Calculations on Rb₂TlCl₅ (I4mm, no. 107) with PBEsol yield a ΔHf of -1.41 eV per atom.
With PBEsol, we obtain for NiAs-type ScTe (-1.5% biaxial strain in the (10-10) plane) a density of electronic states g(E) within roughly 0.2 eV on either side of the Fermi level of 0.773 states/eV per atom, a strain energy per atom of 4.544 meV per atom and a mean in-plane stress σ∥ (positive = tensile) of -1.886 GPa.
With SevenNet-0 (machine-learned potential), we obtain for W₄Cr₃ (R-3m, no. 166) a bulk modulus K of 277 GPa.
Calculations on Ta₂Cr₃Ru (R-3m, no. 166) with HSE06 (remark: doubtful: it includes the strain energy of another functional's geometry) yield a ΔHf of 0.43 eV per atom.
With PBEsol, we obtain for CuTa2O6 (P42/mnm) a maximum local spin moment of 0.618 μB.
Calculations on Pd₆Cu₂B (Fm-3m, no. 225) (+3% biaxial strain in the (001) plane, other dimensions held) with PBEsol (remark: doubtful) yield a strain energy per atom of 25.98 meV per atom.
With r2SCAN, we obtain for K₂TeBr₄I₂ (C2/m, no. 12) (-3% biaxial strain in the (010) plane) a hole conductivity effective mass (directional harmonic mean) of 1.000 m_e, a strain energy per atom of 4.849 meV per atom and a mean in-plane stress σ∥ (positive = tensile) of -0.655 GPa.
Calculations on TaNb₂VO₁₀ (Cm, no. 8) (at 8 GPa) with MS2 yield a calculated E_gap of 1.60 eV.
With HSE06, we obtain for SrMg2PbTe4 (P2/m) a volume per atom of 30.8 Å^3/atom.
With r2SCAN, we obtain for BiGaSeO₆ (P312, no. 149) a bulk modulus K of 160 GPa.
Calculations on Mg₂Nb₃O₈ (C2/m, no. 12) with WC (remark: doubtful: it includes the strain energy of another functional's geometry) yield a ΔHf of -2.65 eV per atom.
With EAM (force field), we obtain for Zr₅Ni₄Al (P4/m, no. 83) a bulk modulus K of 118 GPa.
Calculations on BiAsTe₃ (R3m, no. 160) with HSE06+D3 yield a calculated E_gap of 0.66 eV.
In experiments on S (Fddd) at ambient pressure, the band gap is 2.65 eV (direct). With HSE06+D3(BJ), we obtain for S (P2₁/c, no. 14) (at 8 GPa) a calculated E_gap of 2.78 eV.
Calculations on Hf₃PbO (Cmcm, no. 63) with PBEsol yield a density of electronic states g(E) within roughly 0.2 eV on either side of the Fermi level of 0.569 states/eV per atom.
Calculations on ZrTaTi₂Si₄ (Pmmm, no. 47) with optB88-vdW yield a calculated E_gap of 0.00 eV.